DFT results

Crystal	Space group	Case	Method	Remark	Result	expt.
cubic perovskite SrTiO3	-	-1.2% (111) biaxial strain	mBEEF	-	computed bandgap 2.33 eV	unstrained SrTiO3 (cubic perovskite, Pm-3m): band gap = 3.1 eV
Ta2W3Mo2	R-3m	-2% (0001) biaxial strain	PBEsol	-	density of states within about 0.2 eV of the Fermi energy 0.386 states/eV per atom; E(ε) − E(0) 16.16 meV/atom; average in-plane normal stress (+ tensile, − compressive) -8.062 GPa	-
PtCu6Pb	P-6m2	-	r2SCAN	-	volume 13.6 Å³/atom	-
Hf2VIn	P4/mmm	+0.5% (001) biaxial strain	LDA	-	reflectivity R(λ = 589 nm) 52.93 %; refractive index at 589 nm 4.328; imaginary part of the refractive index at 589 nm 2.897; refractive index at 193 nm 1.175; imaginary part of the refractive index at 193 nm 2.050	-
ordered Ta0.5Nb0.5Au4	P4/m	-	HSE06	doubtful: it includes the strain energy of another functional's geometry	formation energy 0.03 eV atom⁻¹	-
ULa2O6	P-3m1	-	PBEsol	-	lowest optical phonon frequency at Γ (imaginary shown as negative) 76.82 cm^-1; mean high-frequency relative permittivity 6.479; long-wavelength index of refraction (isotropic average) 2.546; optical birefringence (extraordinary minus ordinary) -0.324	-
Hf3Si2GeN8	Cm	at p = 10 GPa	SCAN+rVV10	doubtful	direction-averaged hole mass mh (harmonic mean) 0.740 m0	-
TiIrRhAl	I-4m2	-	PET-MAD-S 1.6 (machine-learned potential)	-	lowest optical phonon frequency at Γ (imaginary shown as negative) 109.2 cm^-1	-